formula, symmetry, functional, remark, result, measured
scandium oxide, #160, AM05, doubtful: it includes the strain energy of another functional's geometry, formation energy from the elements -3.40 eV per atom, "Sc2O3 (C-type (bcc), Ia-3): formation enthalpy = -1909 kJ/mol (298.15 K)"
HfCsBr3, #194, MACE-MPA-0 (machine-learned potential), without LO-TO splitting, top zone-centre optical mode 149 cm-1, -